Calculated properties

crystal & space group & functional & calculated band gap [eV] \\
\hline
tetragonal ZnGaBO$_{4}$ & I$\bar{4}$, #82 & an optimally tuned hybrid with spin-orbit coupling & 6.42 \\